Calculated properties

According to r2SCAN+rVV10, one N2 molecule in GeSe with an amorphous structure (at one cell's bottleneck, in a ring of 10 Ge and 6 Se atoms, centred 2.32 Å from the nearest atom of the undisturbed glass, closest contact N to Se 2.79 Å) (remark: a learned potential made the glass) has a length of the diffusive jump over the energy barrier of 9.2 Å, a net displacement of the most displaced host atom in the barrier-crossing event of 0.3 Å, a ΔE‡ for that one hop from the shallower to the deeper site (coarser settings) of 0.66 eV and an E_m of that single hop from its lower-energy site (coarser settings) of 1.18 eV.
According to r2SCAN+rVV10, one Ne atom in MgAl2O4 with an amorphous structure (at one cell's bottleneck, in a ring of 2 Al, 2 Mg and 4 O atoms, centred 1.2 Å from the nearest atom of the undisturbed glass, closest contact Ne to Mg 1.93 Å) (remark: a learned potential made the glass; bonds of the glass change) has a length of the diffusive jump over the energy barrier of 3.9 Å, a net displacement of the most displaced host atom in the barrier-crossing event of 1.1 Å, a ΔE‡ for that one hop from the shallower to the deeper site (coarser settings) of 1.72 eV and an E_m of that single hop from its lower-energy site (coarser settings) of 2.12 eV.
At the r2SCAN+rVV10 level, one He atom in GeO2 with an amorphous structure (at one cell's bottleneck, in a ring of 6 Ge and 6 O atoms, centred 2.1 Å from the nearest atom of the undisturbed glass, closest contact He to O 2.43 Å) (remark: a learned potential made the glass) shows a length of the diffusive jump over the energy barrier of 6.4 Å, a net displacement of the most displaced host atom in the barrier-crossing event of 0.1 Å, a ΔE‡ for that one hop from the shallower to the deeper site (coarser settings) of 0.16 eV and an E_m of that single hop from its lower-energy site (coarser settings) of 0.21 eV.